Relaxed structures from a DFT study of a Si vacancy near the interface of HfO2 on Si(001)

They can include metastable forms and reference structures, such as a clean host or a free molecule. Learned potentials proposed many of the starting structures, and made any amorphous part.

A periodic cell (H4Hf39O90Si103, charge +2), relaxed in r2SCAN:
236
Lattice="10.8885 0 0 0 10.8885 0 -0.3885 -0.5417 31.6355" pbc="T T T"
O 6.508 9.59 0.007
O 1.428 9.455 0.137
O 1.096 4.08 0.443
Si 7.707 8.464 0.4
Si 0.223 10.552 0.35
Si 5.428 10.779 0.436
Si 2.408 3.106 0.604
Si 2.48 8.296 0.614
Si 10.869 5.236 0.718
Si 6.048 5.117 0.886
Si 7.664 3.387 1.03
Si 1.239 1.351 1.714
Si 9.399 9.563 1.656
Si 6.64 1.421 1.827
Si 4.059 4.199 1.894
Si 1.225 6.822 1.896
Si 3.99 9.543 1.869
Si 6.999 6.906 2.153
Si 9.344 4.358 2.392
Si 8.053 0.01 3.097
Si 10.573 8.094 3.087
Si 5.179 2.622 3.218
Si 10.767 2.663 3.226
Si 2.62 5.48 3.234
Si 5.34 8.17 3.247
Si 2.491 10.83 3.182
Si 8.954 6.499 3.875
Si 9.39 1.293 4.541
Si 1.245 4.053 4.529
Si 1.087 9.424 4.491
Si 6.696 9.555 4.519
Si 3.825 1.272 4.585
Si 3.932 6.831 4.59
Si 6.497 3.864 4.674
Si 7.987 7.997 5.75
Si 10.623 5.403 5.756
Si 10.696 -0.093 5.896
Si 5.28 -0.042 5.909
Si 8.039 2.642 5.908
Si 5.272 5.426 5.914
Si 2.495 8.141 5.888
Si 2.535 2.682 5.952
Si 1.151 1.299 7.245
Si 9.357 4.067 7.213
Si 1.103 6.747 7.188
Si 6.648 6.772 7.235
Si 9.331 9.376 7.184
Si 3.884 9.485 7.23
Si 6.609 1.312 7.275
Si 3.91 4.021 7.285
Si 7.978 -0.111 8.584
Si 2.542 -0.037 8.595
Si 10.706 2.684 8.596
Si 2.5 5.395 8.597
Si 8.002 5.41 8.591
Si 5.244 8.121 8.587
Si 10.695 8.102 8.618
Si 5.279 2.679 8.656
Si 9.34 1.307 9.926
Si 1.192 9.483 9.941
Si 3.873 1.308 9.977
Si 1.166 4.019 9.985
Si 6.651 4.072 9.958
Si 9.344 6.739 9.987
Si 3.894 6.756 9.954
Si 6.579 9.466 9.972
Si 5.215 -0.053 11.35
Si 10.739 -0.023 11.292
Si 8.008 2.71 11.3
Si 5.268 5.388 11.33
Si 2.546 8.133 11.319
Si 7.928 8.074 11.326
Si 2.53 2.66 11.368
Si 10.711 5.39 11.37
Si 9.337 9.482 12.547
Si 6.567 1.408 12.593
Si 3.919 4.021 12.691
Si 9.355 4.027 12.748
Si 1.231 6.751 12.686
Si 3.865 9.465 12.747
Si 1.173 1.305 12.753
Si 6.594 6.716 12.761
Si 7.974 0.028 13.792
Si 10.674 8.135 13.926
Si -0.141 2.707 14.142
Si 5.259 2.685 14.105
Si 2.63 5.4 14.074
Si 5.2 8.07 14.117
Si 2.526 -0.05 14.16
Si 7.974 5.351 14.159
Si 6.657 9.582 15.125
Si 9.226 1.309 15.28
Si 9.443 6.753 15.369
Si 1.1 9.405 15.402
Si 3.944 1.294 15.524
Si 1.291 4.078 15.485
Si 6.58 4.016 15.576
Si 3.904 6.713 15.614
Si 8.089 8.333 16.422
Si 10.307 10.589 16.548
Si 1.963 7.606 16.638
Si 5.534 -0.022 16.733
Si 0.311 5.852 16.696
Si 7.669 2.288 16.768
Si 2.892 2.95 16.871
Si 5.129 5.198 17.091
O 9.158 9.471 17.171
O 6.62 1.103 17.291
O 6.951 7.643 17.306
O 4.016 4.006 17.527
O 4.98 9.893 17.938
O 10.567 0.413 18.005
H 8.365 2.832 17.958
H 2.15 8.04 18.04
O -0.043 5.395 18.198
O 2.324 2.303 18.252
O 5.714 5.747 18.515
Hf 5.96 7.993 19.037
Hf 9.208 10.228 19.305
O 7.705 8.971 19.387
Hf 0.98 1.391 19.457
O 1.654 10.289 19.524
O 3.892 7.892 19.555
Hf 3.659 10 19.694
O 10.553 2.828 19.775
O 8.565 6.138 19.836
O 8.068 0.897 19.88
O 4.315 1.062 19.923
O 5.964 3.012 20.028
Hf 10.1 4.846 19.961
Hf 3.93 3.17 20.206
O 10.1 8.739 20.29
Hf 6.824 4.948 20.45
O 2.466 4.557 20.467
O 5.479 9.72 20.602
O 8.496 3.771 20.667
O 6.508 7.121 20.742
O 10.47 0.371 20.777
Hf 6.23 0.898 20.771
O 4.801 5.065 21.04
O 2.073 1.969 21.059
Hf 3.305 6.62 21.114
Hf 8.379 7.844 21.169
Hf 9.198 2.002 21.389
O 0.332 5.265 21.537
Hf 0.837 9.574 21.47
O 1.496 7.641 21.561
O 2.928 10.064 21.62
O 7.623 9.879 21.872
O 7.295 1.939 22.193
O 4.027 2.894 22.233
Hf 1.655 3.809 22.283
O 4.408 7.659 22.311
O 9.123 6.337 22.412
O 6.885 4.93 22.501
O 5.23 0.463 22.626
O -0.227 2.819 22.562
Hf 3.191 0.856 22.73
Hf 5.694 9.096 22.736
O 10.166 8.726 22.836
O 2.999 5.471 22.904
Hf 0.142 6.755 22.988
Hf 4.982 4.566 23.191
O 7.406 7.953 23.247
O 1.056 -0.253 23.268
O 9.217 0.769 23.407
O 2.041 2.247 23.684
Hf 8.613 9.754 23.714
Hf 7.828 6.004 24.026
Hf 0.205 1.483 24.098
Hf 6.772 1.49 24.106
O 0.849 5.043 24.068
O 1.617 7.74 24.331
O 5.885 3.24 24.427
O 6.667 10.353 24.41
O 3.313 -0.286 24.465
O 5.735 5.966 24.54
O 9.924 6.646 24.842
O 4.981 8.551 24.754
Hf 2.584 6.028 24.947
O 3.615 4.272 24.98
O 8.519 4.412 25.248
Hf 1.661 9.59 25.243
O 5.13 1.287 25.548
O 0.269 2.866 25.564
O 8.852 9.612 25.707
O 0.762 0.415 25.8
O 7.969 1.527 25.779
Hf 10.503 4.799 25.783
O 7.652 7.036 25.858
Hf 4.806 10.239 25.869
Hf 5.678 7.227 26.125
Hf 4.393 3.014 26.208
O 3.661 6.789 26.516
O 1.408 5.652 26.564
Hf 9.413 7.767 26.57
O 0.349 8.722 26.718
O 3.075 9.472 26.77
Hf 7.785 3.29 26.902
O 5.86 4.091 27.009
O 6.232 9.18 27.06
Hf 8.027 -0.136 27.328
Hf 0.507 1.828 27.372
O 2.642 2.722 27.361
O 9.775 3.375 27.388
O 9.9 5.988 27.536
O 9.85 0.502 27.844
O 4.5 0.36 27.927
O 7.132 1.688 28.059
Hf 2.341 6.639 28.146
O 6.125 6.697 28.144
O 8.923 8.9 28.218
O 1.465 0.223 28.537
Hf -0.043 9.72 28.653
O 7.832 4.325 28.779
O 3.707 5.306 28.803
Hf 3.144 9.923 28.763
Hf 10.104 4.609 29.042
Hf 5.863 4.873 29.026
O 1.664 8.451 28.979
O 0.579 2.98 29.083
O 6.973 -0.47 29.208
O 4.835 2.989 29.209
Hf 2.569 3.607 29.183
O 1.211 5.357 29.23
Hf 6.397 8.462 29.17
Hf 5.64 1.144 29.278
O 4.423 8.484 29.283
O 7.549 7.406 30.531
O 10.242 10.28 30.485
O 4.463 0.007 30.679
O 2.688 2.421 30.789
O 9.729 5.016 30.977
O 5.596 5.12 31
H 2.726 7.077 31.09
H 7.88 2.641 31.305

A periodic cell (H4Hf39O90Si103, charge +3, net moment 1 μB), relaxed in r2SCAN:
236
Lattice="10.8885 0 0 0 10.8885 0 -0.3885 -0.5417 31.6355" pbc="T T T"
O 1.5 9.496 0.118
O 6.65 9.74 0.128
O 1.2 4.185 0.383
Si 7.704 8.478 0.409
Si 0.266 10.541 0.362
Si 5.589 0.04 0.568
Si 2.438 3.125 0.569
Si 2.552 8.362 0.647
Si 0.009 5.267 0.675
Si 5.993 5.031 0.784
Si 7.694 3.362 0.967
Si 1.249 1.391 1.702
Si 9.407 9.531 1.736
Si 4.084 4.15 1.91
Si 1.264 6.825 1.911
Si 4.047 9.644 1.871
Si 6.748 1.489 1.994
Si 6.811 6.9 1.985
Si 9.42 4.34 2.249
Si -0.03 8.33 3.063
Si 8.137 0.031 3.191
Si 2.599 0.079 3.159
Si 10.777 2.68 3.211
Si 2.693 5.503 3.239
Si 5.319 8.208 3.221
Si 5.334 2.772 3.336
Si 8.172 5.872 3.67
Si 1.314 4.045 4.501
Si 6.758 9.51 4.515
Si 9.447 1.346 4.606
Si 3.961 1.367 4.609
Si 3.989 6.85 4.621
Si 1.248 9.577 4.57
Si 6.721 4.194 4.654
Si 8.067 7.92 5.707
Si 5.356 -0.046 5.915
Si 8.039 2.704 5.922
Si 2.587 8.181 5.92
Si 10.748 -0.039 5.955
Si 2.591 2.692 5.988
Si 0.018 5.261 6.022
Si 5.277 5.439 5.998
Si 9.385 9.354 7.17
Si 1.214 1.324 7.301
Si 6.678 1.327 7.28
Si 3.941 4.046 7.334
Si 9.385 4.04 7.288
Si 1.233 6.806 7.284
Si 6.697 6.783 7.263
Si 3.968 9.512 7.268
Si 8.025 -0.117 8.578
Si 2.601 -0.029 8.626
Si 8.044 5.427 8.628
Si 5.316 8.143 8.618
Si 5.318 2.672 8.668
Si 10.766 2.683 8.659
Si 2.572 5.395 8.68
Si 10.729 8.113 8.652
Si 9.378 1.292 9.948
Si 3.918 1.321 10.008
Si 1.2 4.042 10.042
Si 6.688 4.069 9.972
Si 9.383 6.749 10.024
Si 3.967 6.777 9.993
Si 1.235 9.495 9.962
Si 6.637 9.485 10.002
Si -0.112 -0.022 11.315
Si 8.041 2.703 11.312
Si 2.582 8.137 11.337
Si 5.253 -0.049 11.373
Si 2.566 2.666 11.399
Si 5.316 5.387 11.357
Si 10.735 5.399 11.413
Si 7.963 8.081 11.358
Si 6.596 1.414 12.611
Si 9.374 9.485 12.569
Si 3.956 4.028 12.712
Si 1.266 6.757 12.707
Si 1.202 1.309 12.773
Si 9.374 4.026 12.766
Si 6.631 6.718 12.785
Si 3.892 9.471 12.76
Si 8.001 0.028 13.818
Si 10.706 8.14 13.951
Si 5.292 2.688 14.13
Si 2.657 5.402 14.096
Si 5.212 8.062 14.132
Si 2.546 -0.054 14.177
Si -0.127 2.701 14.158
Si 7.989 5.339 14.186
Si 6.657 9.585 15.122
Si 9.238 1.315 15.303
Si 9.459 6.75 15.367
Si 1.123 9.408 15.428
Si 3.961 1.297 15.519
Si 1.297 4.079 15.481
Si 6.598 4.013 15.609
Si 3.919 6.716 15.636
Si 8.089 8.325 16.447
Si 10.315 10.585 16.555
Si 0.326 5.859 16.716
Si 1.982 7.611 16.663
Si 5.538 -0.03 16.758
Si 7.681 2.283 16.802
Si 2.892 2.945 16.887
Si 5.13 5.192 17.105
O 9.16 9.462 17.167
O 6.628 1.089 17.301
O 6.937 7.633 17.299
O 4.008 4.008 17.523
O 4.965 9.874 17.933
O 10.554 0.408 18.01
H 8.374 2.815 17.997
H 2.16 8.039 18.066
O 2.315 2.282 18.248
O -0.044 5.389 18.203
O 5.707 5.743 18.527
Hf 5.936 7.973 19.051
Hf 9.196 10.215 19.301
O 7.685 8.96 19.379
Hf 0.963 1.379 19.463
O 1.625 10.267 19.518
O 3.867 7.856 19.555
Hf 3.625 9.97 19.697
O 10.538 2.818 19.766
O 8.537 6.131 19.821
O 8.047 0.876 19.861
O 4.303 1.025 19.917
O 5.945 2.997 19.997
Hf 10.068 4.835 19.957
Hf 3.925 3.137 20.234
O 10.08 8.717 20.275
Hf 6.793 4.925 20.446
O 2.445 4.518 20.473
O 5.447 9.675 20.589
O 8.47 3.756 20.653
O 10.448 0.355 20.77
Hf 6.214 0.836 20.765
O 6.483 7.109 20.751
O 2.062 1.942 21.059
O 4.776 5.027 21.05
Hf 3.281 6.576 21.119
Hf 8.36 7.827 21.159
Hf 9.162 1.985 21.374
O 0.303 5.256 21.522
Hf 0.811 9.545 21.459
O 1.472 7.616 21.566
O 2.901 10.046 21.618
O 7.565 9.888 21.867
O 7.253 1.92 22.159
O 4.048 2.828 22.249
Hf 1.604 3.784 22.271
O 4.363 7.636 22.303
O 9.084 6.319 22.396
O -0.269 2.801 22.543
O 6.858 4.916 22.489
O 5.204 0.414 22.627
Hf 3.166 0.841 22.732
Hf 5.649 9.063 22.731
O 10.114 8.707 22.813
O 2.99 5.396 22.919
Hf 0.104 6.738 22.985
Hf 4.982 4.498 23.227
O 7.376 7.954 23.243
O 1.008 -0.301 23.264
O 9.172 0.754 23.372
O 1.99 2.226 23.661
Hf 8.57 9.741 23.698
O 0.805 5.013 24.038
Hf 7.775 5.998 24.004
Hf 0.161 1.452 24.076
Hf 6.738 1.485 24.072
O 1.578 7.688 24.333
O 6.007 3.262 24.43
O 3.247 -0.287 24.469
O 5.66 5.983 24.494
O 6.616 10.349 24.453
O 4.923 8.552 24.725
O 9.872 6.642 24.823
Hf 2.565 5.947 24.926
O 3.616 4.192 25.069
O 8.494 4.409 25.177
Hf 1.592 9.552 25.205
O 5.058 1.339 25.534
O 0.188 2.833 25.527
O 7.962 1.513 25.732
Hf 10.448 4.771 25.745
O 8.818 9.592 25.684
O 0.684 0.378 25.788
Hf 4.776 10.261 25.823
O 7.577 6.996 25.864
Hf 5.598 7.225 26.098
Hf 4.317 2.97 26.411
O 1.348 5.577 26.517
O 3.592 6.761 26.498
Hf 9.342 7.74 26.551
O 0.288 8.691 26.724
O 3.033 9.392 26.704
Hf 7.706 3.312 26.798
O 5.843 4.22 26.898
O 6.164 9.185 27.03
Hf 7.961 -0.105 27.25
Hf 0.414 1.812 27.344
O 2.436 2.683 27.341
O 9.692 3.357 27.339
O 9.847 5.966 27.501
O 4.396 0.342 27.89
O 9.77 0.462 27.857
O 7.035 1.735 27.958
Hf 2.195 6.582 28.082
O 5.983 6.765 28.156
O 8.83 8.865 28.204
O 1.373 0.177 28.538
Hf -0.147 9.682 28.649
Hf 3.028 9.862 28.627
O 7.755 4.351 28.716
O 4.66 2.976 28.775
O 3.58 5.303 28.774
Hf 5.773 4.9 28.889
Hf 9.975 4.582 29.011
O 1.605 8.388 28.951
O 6.932 -0.399 29.119
O 0.442 2.935 29.097
Hf 6.388 8.531 29.141
Hf 5.564 1.165 29.208
Hf 2.418 3.598 29.154
O 1.091 5.318 29.189
O 4.46 8.747 29.455
O 7.485 7.446 30.526
O 10.17 10.187 30.528
O 2.719 2.438 30.75
O 4.746 0.343 30.897
O 5.493 4.894 30.865
O 9.721 5.051 30.955
H 2.753 7.063 31.146
H 7.813 2.533 31.216

A periodic cell (H4Hf39O90Si103, charge +4), relaxed in r2SCAN:
236
Lattice="10.8885 0 0 0 10.8885 0 -0.3885 -0.5417 31.6355" pbc="T T T"
O 1.504 9.505 0.119
O 6.656 9.747 0.13
O 1.197 4.188 0.385
Si 7.708 8.482 0.405
Si 0.268 10.546 0.358
Si 5.591 0.046 0.563
Si 2.436 3.129 0.564
Si 2.558 8.367 0.636
Si 0.007 5.273 0.67
Si 5.995 5.031 0.782
Si 7.698 3.365 0.965
Si 1.248 1.395 1.697
Si 9.407 9.536 1.735
Si 4.083 4.152 1.905
Si 1.267 6.831 1.9
Si 4.05 9.648 1.864
Si 6.75 1.494 1.99
Si 6.811 6.905 1.98
Si 9.422 4.344 2.248
Si 2.601 0.083 3.15
Si -0.021 8.341 3.05
Si 8.136 0.034 3.188
Si 10.776 2.681 3.206
Si 2.692 5.508 3.231
Si 5.319 8.212 3.215
Si 5.331 2.774 3.33
Si 8.165 5.871 3.667
Si 1.314 4.048 4.491
Si 6.758 9.511 4.51
Si 9.448 1.347 4.601
Si 3.959 1.369 4.601
Si 6.717 4.194 4.648
Si 3.99 6.851 4.613
Si 1.252 9.582 4.561
Si 8.069 7.91 5.692
Si 5.355 -0.044 5.906
Si 8.035 2.704 5.917
Si 2.586 8.184 5.914
Si 10.748 -0.04 5.951
Si 2.587 2.695 5.98
Si 0.022 5.255 6.02
Si 5.274 5.441 5.995
Si 9.382 9.352 7.158
Si 1.212 1.326 7.293
Si 6.675 1.328 7.272
Si 3.936 4.047 7.327
Si 9.379 4.04 7.283
Si 1.231 6.812 7.277
Si 6.695 6.784 7.255
Si 3.966 9.514 7.261
Si 8.025 -0.117 8.569
Si 2.598 -0.026 8.62
Si 8.041 5.431 8.623
Si 5.315 8.144 8.611
Si 10.724 8.115 8.646
Si 5.314 2.674 8.661
Si 10.762 2.688 8.651
Si 2.566 5.399 8.672
Si 9.377 1.292 9.936
Si 3.917 1.323 10
Si 1.198 4.043 10.033
Si 6.684 4.069 9.961
Si 9.382 6.75 10.016
Si 3.965 6.778 9.982
Si 1.231 9.496 9.951
Si 6.637 9.486 9.993
Si -0.117 -0.02 11.311
Si 8.041 2.704 11.307
Si 2.578 8.135 11.33
Si 5.251 -0.05 11.368
Si 2.563 2.667 11.396
Si 5.313 5.39 11.351
Si 10.732 5.4 11.411
Si 7.962 8.084 11.356
Si 6.593 1.415 12.599
Si 9.375 9.483 12.564
Si 3.955 4.03 12.7
Si 1.265 6.757 12.696
Si 3.887 9.471 12.746
Si 1.198 1.308 12.764
Si 9.371 4.028 12.756
Si 6.631 6.718 12.775
Si 8.001 0.03 13.83
Si 10.707 8.142 13.957
Si 5.296 2.694 14.13
Si 2.655 5.403 14.098
Si 5.205 8.062 14.13
Si 2.541 -0.057 14.173
Si -0.134 2.699 14.154
Si 7.983 5.34 14.188
Si 6.639 9.59 15.11
Si 9.234 1.324 15.309
Si 9.453 6.75 15.357
Si 1.122 9.41 15.431
Si 3.96 1.298 15.493
Si 1.283 4.08 15.462
Si 6.597 4.017 15.609
Si 3.916 6.719 15.632
Si 8.077 8.33 16.466
Si 10.311 10.588 16.565
Si 0.324 5.864 16.73
Si 1.985 7.619 16.672
Si 5.532 -0.027 16.771
Si 7.679 2.291 16.818
Si 2.882 2.943 16.886
Si 5.124 5.195 17.112
O 9.15 9.464 17.158
O 6.623 1.094 17.291
O 6.915 7.633 17.289
O 3.995 4.01 17.492
O 4.951 9.876 17.923
O 10.548 0.403 18.016
H 8.366 2.82 18.016
H 2.176 8.041 18.073
O 2.294 2.26 18.219
O -0.043 5.382 18.206
O 5.694 5.742 18.529
Hf 5.931 7.965 19.075
Hf 9.196 10.214 19.315
O 7.689 8.95 19.369
Hf 0.966 1.379 19.479
O 1.622 10.263 19.518
O 3.865 7.851 19.558
Hf 3.62 9.968 19.709
O 10.538 2.815 19.765
O 8.534 6.121 19.815
O 8.048 0.877 19.861
O 4.316 1.018 19.917
O 5.956 3.001 19.991
Hf 10.066 4.83 19.973
Hf 3.946 3.129 20.278
O 10.083 8.711 20.277
O 2.457 4.507 20.481
Hf 6.8 4.914 20.467
O 5.453 9.657 20.581
O 8.478 3.753 20.678
O 10.449 0.352 20.774
Hf 6.221 0.809 20.777
O 6.487 7.099 20.761
O 2.075 1.939 21.063
O 4.784 5.02 21.071
Hf 3.28 6.567 21.131
Hf 8.366 7.824 21.166
Hf 9.161 1.976 21.39
O 0.311 5.256 21.525
Hf 0.812 9.539 21.467
O 1.476 7.612 21.571
O 2.902 10.039 21.621
O 7.569 9.889 21.859
O 7.247 1.909 22.166
O 4.072 2.808 22.275
Hf 1.603 3.783 22.283
O 4.363 7.633 22.307
O 9.087 6.315 22.391
O -0.265 2.798 22.545
O 6.865 4.904 22.504
O 5.202 0.386 22.629
Hf 5.65 9.054 22.745
Hf 3.164 0.826 22.752
O 10.117 8.706 22.813
O 2.994 5.389 22.926
Hf 0.107 6.736 22.992
O 7.385 7.956 23.242
O 1.015 -0.299 23.265
Hf 4.989 4.495 23.25
O 9.182 0.751 23.365
O 1.992 2.224 23.664
Hf 8.572 9.743 23.702
O 0.806 5.01 24.04
Hf 7.782 5.998 24.01
Hf 0.164 1.45 24.083
Hf 6.732 1.484 24.083
O 1.578 7.685 24.336
O 3.245 -0.299 24.477
O 6.021 3.267 24.461
O 5.666 5.988 24.497
O 6.626 10.346 24.458
O 4.928 8.552 24.729
O 9.872 6.643 24.823
Hf 2.567 5.946 24.934
O 3.621 4.192 25.075
O 8.5 4.412 25.176
Hf 1.59 9.546 25.218
O 5.047 1.334 25.522
O 0.193 2.832 25.532
O 7.97 1.513 25.726
Hf 10.451 4.769 25.749
O 8.831 9.592 25.683
O 0.683 0.374 25.792
Hf 4.775 10.259 25.832
O 7.579 6.998 25.866
Hf 5.601 7.224 26.106
Hf 4.321 2.969 26.416
O 1.349 5.578 26.52
O 3.593 6.763 26.502
Hf 9.343 7.738 26.556
O 0.293 8.684 26.734
O 3.034 9.389 26.713
Hf 7.703 3.316 26.791
O 5.84 4.231 26.902
O 6.168 9.186 27.032
Hf 7.964 -0.103 27.247
Hf 0.415 1.813 27.349
O 2.438 2.686 27.342
O 9.689 3.356 27.338
O 9.847 5.964 27.501
O 4.395 0.346 27.887
O 9.77 0.464 27.859
O 7.024 1.736 27.94
Hf 2.193 6.587 28.087
O 5.986 6.771 28.16
O 8.829 8.867 28.204
O 1.372 0.179 28.542
Hf 3.029 9.866 28.636
O 7.754 4.35 28.715
Hf -0.146 9.683 28.651
O 4.661 2.98 28.776
O 3.579 5.31 28.779
Hf 5.774 4.905 28.89
Hf 9.971 4.581 29.01
O 1.608 8.393 28.962
O 6.937 -0.391 29.119
O 0.442 2.938 29.097
Hf 6.394 8.539 29.141
Hf 5.564 1.169 29.204
Hf 2.419 3.604 29.152
O 1.088 5.322 29.192
O 4.467 8.757 29.461
O 7.491 7.449 30.526
O 10.163 10.188 30.53
O 2.718 2.442 30.748
O 4.745 0.35 30.896
O 5.493 4.899 30.868
O 9.713 5.053 30.955
H 2.757 7.067 31.137
H 7.826 2.537 31.218

A periodic cell (H4Hf39O90Si103), relaxed in r2SCAN:
236
Lattice="10.8885 0 0 0 10.8885 0 -0.3885 -0.5417 31.6355" pbc="T T T"
O 6.648 9.682 0.043
O 1.464 9.432 0.12
O 1.173 4.149 0.362
Si 7.719 8.422 0.456
Si 0.203 10.431 0.452
Si 2.398 3.074 0.58
Si 5.587 10.868 0.555
Si 0.017 5.261 0.724
Si 2.53 8.313 0.675
Si 5.955 4.987 0.789
Si 7.691 3.352 0.994
Si 1.198 1.35 1.708
Si 4.074 4.072 1.897
Si 9.469 9.324 1.861
Si 4.022 9.631 1.861
Si 6.777 1.424 1.969
Si 1.288 6.809 1.952
Si 6.727 6.86 1.97
Si 9.388 4.373 2.295
Si 8.16 -0.054 3.18
Si 2.574 0.055 3.165
Si 10.77 2.699 3.222
Si 2.716 5.445 3.215
Si 5.274 8.196 3.214
Si 5.319 2.687 3.312
Si 10.781 7.94 3.43
Si 8.041 5.887 3.708
Si 1.313 4.071 4.519
Si 1.24 9.518 4.532
Si 6.729 9.484 4.512
Si 3.939 1.332 4.607
Si 9.437 1.326 4.586
Si 6.66 4.145 4.616
Si 3.965 6.824 4.621
Si 7.993 7.81 5.622
Si -0.028 5.624 5.693
Si 10.747 -0.077 5.92
Si 5.368 -0.04 5.905
Si 8.059 2.737 5.894
Si 2.607 8.201 5.93
Si 2.58 2.691 5.959
Si 5.249 5.402 5.991
Si 9.453 4.204 7.103
Si 9.356 9.296 7.098
Si 1.192 1.325 7.267
Si 6.706 1.342 7.258
Si 3.92 4.025 7.338
Si 1.264 6.797 7.262
Si 6.648 6.779 7.255
Si 3.983 9.532 7.269
Si 8.039 -0.134 8.53
Si 10.742 2.768 8.542
Si 2.59 -0.012 8.603
Si 8.059 5.433 8.557
Si 5.304 8.146 8.619
Si 10.736 8.112 8.601
Si 5.329 2.668 8.651
Si 2.573 5.408 8.666
Si 9.39 1.33 9.87
Si 6.712 4.079 9.935
Si 1.23 9.499 9.935
Si 3.922 1.321 9.995
Si 1.19 4.045 10.007
Si 3.965 6.776 9.995
Si 9.385 6.753 9.984
Si 6.648 9.49 9.983
Si -0.11 0.01 11.265
Si 8.049 2.704 11.274
Si 5.338 5.391 11.333
Si 2.578 8.144 11.322
Si 7.978 8.084 11.327
Si 5.26 -0.047 11.352
Si 2.563 2.676 11.364
Si 10.733 5.403 11.379
Si 9.377 9.509 12.537
Si 6.605 1.421 12.595
Si 3.959 4.035 12.69
Si 9.379 4.028 12.747
Si 1.257 6.766 12.693
Si 1.208 1.319 12.753
Si 6.645 6.724 12.771
Si 3.899 9.473 12.752
Si 8 0.033 13.784
Si 10.703 8.155 13.918
Si -0.114 2.712 14.139
Si 5.285 2.689 14.103
Si 2.66 5.407 14.067
Si 5.23 8.069 14.111
Si 2.553 -0.04 14.156
Si 8.006 5.346 14.164
Si 6.686 9.583 15.128
Si 9.249 1.309 15.278
Si 9.474 6.761 15.365
Si 1.127 9.415 15.404
Si 3.967 1.296 15.537
Si 1.319 4.084 15.489
Si 6.602 4.014 15.586
Si 3.93 6.715 15.616
Si 8.111 8.326 16.41
Si 10.326 10.588 16.539
Si 1.986 7.61 16.632
Si 5.55 -0.03 16.73
Si 0.335 5.859 16.687
Si 7.685 2.277 16.763
Si 2.909 2.95 16.874
Si 5.141 5.191 17.087
O 9.179 9.467 17.182
O 6.639 1.091 17.305
O 6.985 7.64 17.321
O 4.026 4.007 17.555
O 10.574 0.417 18.005
H 8.382 2.818 17.957
H 2.164 8.044 18.036
O 4.993 9.883 17.951
O -0.041 5.413 18.197
O 2.337 2.312 18.271
O 5.723 5.749 18.52
Hf 5.954 7.991 19.014
Hf 9.206 10.222 19.286
Hf 0.973 1.389 19.445
O 7.687 8.984 19.403
O 1.644 10.282 19.533
O 3.882 7.875 19.569
Hf 3.649 9.987 19.692
O 10.551 2.831 19.77
O 8.557 6.152 19.847
O 8.056 0.882 19.869
O 4.301 1.05 19.925
Hf 10.089 4.853 19.94
O 5.942 3.008 20.025
Hf 3.911 3.16 20.2
O 10.082 8.738 20.297
Hf 6.796 4.952 20.434
O 2.442 4.548 20.478
O 8.475 3.772 20.631
O 5.451 9.714 20.619
O 6.487 7.125 20.734
O 10.458 0.371 20.769
Hf 6.219 0.876 20.765
O 4.777 5.053 21.041
O 2.055 1.96 21.061
Hf 3.299 6.605 21.126
Hf 8.351 7.845 21.167
Hf 9.178 2.006 21.359
O 0.3 5.27 21.533
Hf 0.823 9.57 21.468
O 1.481 7.636 21.58
O 2.915 10.067 21.628
O 7.569 9.902 21.895
O 7.282 1.936 22.163
O 4.014 2.874 22.237
Hf 1.619 3.801 22.275
O 4.382 7.656 22.319
O 9.092 6.35 22.425
O 6.861 4.957 22.482
O 5.212 0.469 22.64
O -0.264 2.813 22.551
Hf 3.169 0.868 22.735
Hf 5.654 9.102 22.749
O 10.134 8.731 22.845
O 2.996 5.42 22.932
Hf 0.114 6.752 23
Hf 4.988 4.523 23.221
O 1.023 -0.271 23.269
O 7.37 7.966 23.254
O 9.177 0.763 23.4
O 1.995 2.248 23.673
Hf 8.578 9.748 23.718
Hf 7.781 6.012 24.023
Hf 0.166 1.47 24.087
Hf 6.76 1.497 24.077
O 0.814 5.028 24.055
O 1.594 7.706 24.35
O 6.007 3.265 24.377
O 3.259 -0.255 24.485
O 5.669 5.994 24.519
O 6.612 10.361 24.453
O 9.884 6.65 24.845
O 4.922 8.572 24.752
Hf 2.579 5.961 24.946
O 3.625 4.205 25.096
O 8.496 4.419 25.201
Hf 1.6 9.566 25.236
O 0.192 2.845 25.544
O 5.084 1.364 25.578
O 8.81 9.601 25.705
O 0.683 0.392 25.8
O 7.959 1.516 25.758
Hf 10.454 4.785 25.771
O 7.591 7.02 25.872
Hf 4.777 10.282 25.855
Hf 5.616 7.254 26.127
Hf 4.307 2.977 26.451
O 1.36 5.6 26.535
O 3.605 6.783 26.516
Hf 9.362 7.757 26.578
O 0.293 8.707 26.726
O 3.031 9.429 26.733
Hf 7.721 3.306 26.835
O 5.859 4.205 26.903
O 6.173 9.204 27.047
Hf 7.956 -0.115 27.289
Hf 0.407 1.813 27.37
O 2.426 2.68 27.366
O 9.705 3.367 27.358
O 9.853 5.977 27.523
O 4.406 0.341 27.918
O 9.769 0.464 27.893
O 7.058 1.731 28.003
Hf 2.219 6.593 28.11
O 6.013 6.773 28.177
O 8.833 8.87 28.229
O 1.366 0.184 28.574
O 7.767 4.353 28.727
Hf -0.152 9.694 28.732
Hf 3.037 9.872 28.681
O 4.659 2.967 28.768
O 3.594 5.293 28.77
Hf 5.783 4.902 28.904
O 1.6 8.399 28.956
O 6.926 -0.408 29.146
O 0.438 2.941 29.115
Hf 9.985 4.593 29.052
Hf 5.567 1.166 29.246
Hf 2.414 3.595 29.188
O 1.104 5.324 29.198
Hf 6.399 8.517 29.232
O 4.438 8.678 29.422
O 7.511 7.395 30.551
O 10.14 10.128 30.586
O 2.699 2.41 30.748
O 5.487 4.834 30.849
O 4.708 0.259 30.859
O 9.748 5.055 30.975
H 7.818 2.55 31.235
H 2.761 7.057 31.157
